First-principles data

We ran DFT-HSE06 on Cu1 Ho5 S4 (I4/m) (temperature: 300) and found that its fraction of the scattering of heat-carrying phonons arising from four-phonon (4ph) processes in an HSE06 Boltzmann transport calculation at 300 K is 20.0 % and its phonon mean free path at which the normalized cumulative κ$_{L}$ reaches 0.5 (BTE with HSE06, T = 300 K) is 139.7 nm. When delafossite copper(I) ferrite (temperature: 300) is calculated with DFT-HSE06, the fraction of the scattering of heat-carrying phonons arising from four-phonon (4ph) processes in an HSE06 Boltzmann transport calculation at 300 K is 11.0 % and the phonon mean free path at which the normalized cumulative κ$_{L}$ reaches 0.5 (BTE with HSE06, T = 300 K) is 125.9 nm. When ordered Hg$_{0.75}$Cd$_{0.25}$Te (P-43m) (temperature: 300) is calculated with DFT-HSE06, the fraction of the scattering of heat-carrying phonons arising from four-phonon (4ph) processes in an HSE06 Boltzmann transport calculation at 300 K is 37.3 % and the phonon mean free path at which the normalized cumulative κ$_{L}$ reaches 0.5 (BTE with HSE06, T = 300 K) is 31.6 nm. We ran DFT-HSE06 on As1 Cu1 Ge1 Te1 (R3m) (temperature: 300) and found that its fraction of the scattering of heat-carrying phonons arising from four-phonon (4ph) processes in an HSE06 Boltzmann transport calculation at 300 K is 12.0 % and its phonon mean free path at which the normalized cumulative κ$_{L}$ reaches 0.5 (BTE with HSE06, T = 300 K) is 60.2 nm. We ran HSE06+D3 on Sn3Te4 (R-3m) and found that its fraction of the scattering of heat-carrying phonons arising from four-phonon (4ph) processes in an HSE06 Boltzmann transport calculation at 300 K is 8.1 % and its phonon mean free path at which the normalized cumulative κ$_{L}$ reaches 0.5 (BTE with HSE06, T = 300 K) is 18.9 nm. We ran DFT-HSE06 on cobalt gallate (Fd-3m) (temperature: 300) and found that its fraction of the scattering of heat-carrying phonons arising from four-phonon (4ph) processes in an HSE06 Boltzmann transport calculation at 300 K is 3.5 % and its phonon mean free path at which the normalized cumulative κ$_{L}$ reaches 0.5 (BTE with HSE06, T = 300 K) is 172.4 nm. We ran DFT-HSE06 on La1 Mo1 O3 (Pnma) (temperature: 300) and found that its fraction of the scattering of heat-carrying phonons arising from four-phonon (4ph) processes in an HSE06 Boltzmann transport calculation at 300 K is 6.4 % and its phonon mean free path at which the normalized cumulative κ$_{L}$ reaches 0.5 (BTE with HSE06, T = 300 K) is 37.9 nm. When Mg2CoTa2O8 (C2/c) (temperature: 300) is calculated with DFT-HSE06, the fraction of the scattering of heat-carrying phonons arising from four-phonon (4ph) processes in an HSE06 Boltzmann transport calculation at 300 K is 4.7 % and the phonon mean free path at which the normalized cumulative κ$_{L}$ reaches 0.5 (BTE with HSE06, T = 300 K) is 30.2 nm. We ran DFT-HSE06 on Gd1 O6 Sb1 Ti1 (P312) (temperature: 300) and found that its fraction of the scattering of heat-carrying phonons arising from four-phonon (4ph) processes in an HSE06 Boltzmann transport calculation at 300 K is 5.0 % and its phonon mean free path at which the normalized cumulative κ$_{L}$ reaches 0.5 (BTE with HSE06, T = 300 K) is 37.2 nm. When Mg1 Mn1 Te2 (I-42d) (temperature: 300) is calculated with DFT-HSE06, the fraction of the scattering of heat-carrying phonons arising from four-phonon (4ph) processes in an HSE06 Boltzmann transport calculation at 300 K is 26.7 % and the phonon mean free path at which the normalized cumulative κ$_{L}$ reaches 0.5 (BTE with HSE06, T = 300 K) is 314.0 nm. When nickel orthogermanate (Fd-3m) (temperature: 300) is calculated with DFT-HSE06, the fraction of the scattering of heat-carrying phonons arising from four-phonon (4ph) processes in an HSE06 Boltzmann transport calculation at 300 K is 3.4 % and the phonon mean free path at which the normalized cumulative κ$_{L}$ reaches 0.5 (BTE with HSE06, T = 300 K) is 188.6 nm.